Formula  Space group  System  Functional  Remark  Result
ordered Hf0.5Ti0.5Ge  Pmma, no. 51  -  DFT-PBE  doubtful: it includes the strain energy of another functional's geometry  formation energy -0.44 eV per atom
GaSe  -  sheet, bilayer, parallel stacking, Se over Ga  HSE06@PBE  -  theoretical band gap 2.23 eV